compound	symmetry	system	method	average transverse strain [%]
La2FeAlO6	#148	uniaxial strain ε = -1.5% along [0001]	DFT (PBEsol)	2.784
Ge2Bi2Te5	#160	uniaxial strain ε = -1.5% along [1-100]	rev-vdW-DF2	0.435
BaFe2PAs	#107	uniaxial strain ε = +1.2% along [110]	DFT (r2SCAN)	-0.341
Ti3VC2N2	#166	uniaxial strain ε = +0.8% along [0001]	DFT (PBE)	-0.186
K2MoCl3Br3	#160	uniaxial strain ε = -1.5% along [0001]	DFT (PBE)	0.439
Mg3ZnSn2O8	R-3m	-0.8% uniaxial strain along [0001]	DFT (PBEsol)	0.209
Li2BaTa2O7	I4/mmm	+0.75% uniaxial strain along [110]	DFT (r2SCAN)	-0.293
Fe5Co4Pt2Ni3	#99	uniaxial strain ε = -3% along [001]	DFT (PBE)	1.286